Simulation summary

- Mg₄Sc₅Au [P4/mmm], Ag dopant on a Mg site (8-fold site), 1 of 16 replaced: MS0 density of states within about 0.4 eV of the Fermi level 0.822 states/eV per atom
- Cu₁₃Zn₃ [P6̄m2], Ga dopant on a Zn site (site 1 of 2), 1 of 9 replaced: DFT-HSE06 density of states within about 0.4 eV of the Fermi level 0.226 states/eV per atom
- Hf₂Ta₂SSe₇ [P3m1], neutral vacancy on the Hf sublattice (site 1 of 2), calculated in a cell of 36 atoms: HISS density of states within about 0.4 eV of the Fermi level 0.337 states/eV per atom
- L12 TiCo₃, Hf dopant on a Ti site, 1 of 8 replaced: rev-vdW-DF2 density of states within about 0.4 eV of the Fermi level 1.285 states/eV per atom, spin polarisation near the Fermi level -46.73 %, net spin moment of the cell 19.99 μB, largest spin moment on one atom 1.017 μB
- Hf₄NiSn [P4/mcc], Ge dopant on a Sn site, 1 of 4 replaced: r2SCAN+SOC density of states within about 0.4 eV of the Fermi level 0.948 states/eV per atom
- gray antimony (Sb), substitutional Zr impurity, 1 of 54 replaced: r2SCAN+D3(BJ) density of states within about 0.4 eV of the Fermi level 0.286 states/eV per atom
- Ta₈W [I4/mmm], neutral interstitial O, calculated in a cell of 27 atoms: DFT-r2SCAN density of states within about 0.4 eV of the Fermi level 0.955 states/eV per atom
- SrY₃In₄ [P4/mmm], neutral vacancy on the In sublattice, calculated in a cell of 32 atoms: optB88-vdW density of states within about 0.4 eV of the Fermi level 0.681 states/eV per atom
- Pd₃Bi₂S₂ [I2₁3], neutral S-on-Pd antisite, calculated in a cell of 28 atoms: DFT (LDA) density of states within about 0.4 eV of the Fermi level 0.317 states/eV per atom
- Sc₆BiO₁₂ [R3̄], neutral Bi self-interstitial, calculated in a cell of 38 atoms: rev-vdW-DF2 (remark: doubtful: the average over energy may be far from the value at the Fermi level itself, and can even change the other way) density of states within about 0.4 eV of the Fermi level 0.074 states/eV per atom
- SrCrNiP₂ [I4̄m2]: OFR2 density of states within about 0.4 eV of the Fermi level 0.636 states/eV per atom
- ordered Sn₀.₁₂₅Ge₀.₇₅Si₀.₁₂₅ [R3m], neutral vacancy on the Ge sublattice (site 6 of 6), calculated in a cell of 32 atoms: DFT-PBEsol density of states within about 0.4 eV of the Fermi level 0.188 states/eV per atom
- NiSnSb [R3̄m]: HISS density of states within about 0.4 eV of the Fermi level 0.362 states/eV per atom
- PtAl₄Si [P4/mmm]: r2SCAN+rVV10 density of states within about 0.4 eV of the Fermi level 0.266 states/eV per atom
- Y8CoAgAu [Cm]: DFT-PBEsol density of states within about 0.4 eV of the Fermi level 0.953 states/eV per atom, energy of mixing from Y8CoAg2 and Y8CoAu2 in the C2/m structure 0.639 meV/atom
- ordered WSe₀.₅Te₁.₅, 2D sheet: DFT-PBEsol density of states within about 0.4 eV of the Fermi level 0.252 states/eV per atom
- TmC3O6H3 [R3m]: SOGGA density of states within about 0.4 eV of the Fermi level 0.421 states/eV per atom, spin polarisation near the Fermi level -90.73 %, largest spin moment on one atom 1.789 μB
- La₂Cu₂O₅ [Pbam], Au dopant on a Cu site, 1 of 8 replaced: DFT-PBEsol density of states within about 0.4 eV of the Fermi level 0.243 states/eV per atom
- Y4Ir4Ga [C2/m], neutral Ga-on-Ir antisite (9-fold site), 27-atom cell: r2SCAN+SOC density of states within about 0.4 eV of the Fermi level 0.607 states/eV per atom
- RuCo₇Ni₄ [P3m1], Pd dopant on a Ni site (site 4 of 4), Pd doping level: 25%: OFR2 density of states within about 0.4 eV of the Fermi level 1.013 states/eV per atom, spin polarisation near the Fermi level -49.58 %, net spin moment of the cell 13.57 μB, largest spin moment on one atom 1.782 μB
- Sc₄PdZnAl₂ [R3̄m]: DFT-r2SCAN density of states within about 0.4 eV of the Fermi level 0.591 states/eV per atom
- PuH₃ (plutonium(III) hydride) [P6₃/mmc]: PBEsol+SOC (remark: not the ground state) density of states within about 0.4 eV of the Fermi level 1.141 states/eV per atom, largest spin moment on one atom 4.407 μB, largest orbital moment on one atom, in size 2.725 μB
- Mg₄Pt₂Ag [R3̄m], neutral vacancy on the Ag sublattice, calculated in a cell of 28 atoms: DFT-PBEsol density of states within about 0.4 eV of the Fermi level 0.331 states/eV per atom
- PbO₂ (plumbic oxide) [Pnma], Ir dopant on a Pb site, 1 of 8 replaced: DFT-HSE06 density of states within about 0.4 eV of the Fermi level 0.060 states/eV per atom
- CoAl4 [I4/mmm]: optB86b-vdW density of states within about 0.4 eV of the Fermi level 0.443 states/eV per atom
- LaMoO₄ [C2/c], Cl dopant on an O site (4-fold site), 1 of 16 replaced: DFT-r2SCAN density of states within about 0.4 eV of the Fermi level 0.169 states/eV per atom, spin polarisation near the Fermi level 94.49 %, net spin moment of the cell 5 μB, largest spin moment on one atom 0.975 μB
- TaWN [P31m], neutral vacancy on the N sublattice (site 1 of 2), calculated in a cell of 27 atoms: LAK density of states within about 0.4 eV of the Fermi level 0.436 states/eV per atom
- A15 Nb₃Si, Sb dopant on a Si site, 1 of 8 replaced: DFT-PBEsol density of states within about 0.4 eV of the Fermi level 1.037 states/eV per atom
- AuGeAs₂ [I4̄2d], neutral vacancy on the Au sublattice, calculated in a cell of 32 atoms: DFT-HSE06 density of states within about 0.4 eV of the Fermi level 0.389 states/eV per atom
- LaCu₂GeSi [I4mm], Al dopant on a Si site, 1 of 5 replaced: r2SCAN+rVV10 density of states within about 0.4 eV of the Fermi level 0.301 states/eV per atom
- ZrTa₂Pt₂Se₁₀ [P3̄m1], neutral vacancy on the Se sublattice (site 5 of 5), calculated in a cell of 45 atoms: HSE06+D3(BJ) density of states within about 0.4 eV of the Fermi level 0.263 states/eV per atom
- Ba₂NiGe [R3m]: DFT-HSE06 density of states within about 0.4 eV of the Fermi level 0.564 states/eV per atom